Computed values

At the HSE06+D3 level, monoclinic As₂Te₃ (+2% (001) biaxial strain) shows a longest Te bond length in the first coordination shell of 3.279 angstrom and a lattice strain Δd/d_0 of the (001) planes of -1.470 %.
According to HSE, Ba4SiGeS4Se4 (Pm) (remark: doubtful: it includes the strain energy of another functional's geometry) has an E_mix (ref. Ba₂SiS₂Se₂ and Ba₂GeS₂Se₂, both P21/m) of 0.618 meV atom⁻¹.
At the HSE level, Ba2SbAsO6 (Fm-3m) shows an atomic volume of 13.9 A^3/atom.
According to SCAN+rVV10, hexagonal MnIn (P6/mmm, #191) has an atomic volume of 20.7 A^3/atom.
At the GGA-PBEsol level, orthorhombic KRb₃Br₃ClF₄ (Amm2, #38) shows an ε_s of 9.4.
According to GGA-PBEsol, monoclinic Mg₄Se₃Te (Cm, #8) (-1% [010] uniaxial strain) has a lowest q = 0 optical phonon frequency ν_opt (minus sign if imaginary) of 43.16 1/cm, a one-third of the trace of the high-frequency dielectric tensor of 5.006 and a n_∞ (orientational average) of 2.237.
At the HSE level, tetragonal ScSeF (P4/nmm, #129) shows a calculated lowest direct band-gap energy E_dir of 1.414 eV.
At the SOGGA level, NbRu2 (Immm) shows a lowest q = 0 optical phonon frequency ν_opt (minus sign if imaginary) of 113.4 1/cm.
According to BLYP, Sc6Sn2N (P-3m1) has a density of electronic states g(E) within roughly 0.2 eV on either side of the Fermi level of 1.388 states/eV per atom.
At the r²SCAN level, orthorhombic BeCd₃Te₄ (Amm2, #38) shows an ε_s of 10.6.
At the HSE level, In2Al3P5 (I-4m2) (at 3 GPa) (remark: without LO-TO splitting) shows an ω_max(Γ) of 471 1/cm.
According to GW (G₀W₀@PBE), rhombohedral HfSi₅C₆ (R3, #146) (+3% (0001) biaxial strain, out-of-plane dimension fixed) has a calculated bandgap energy of 2.10 eV.